Simulation summary

K2Pb2O3 (space group I213)
functional: HSE
theoretical least direct gap: 2.45 eV
theoretical band gap with spin-orbit coupling: 1.75 eV

Sr3LaNb3O12 (space group R3)
functional: HSE
theoretical least direct gap: 4.88 eV
theoretical band gap with spin-orbit coupling: 4.72 eV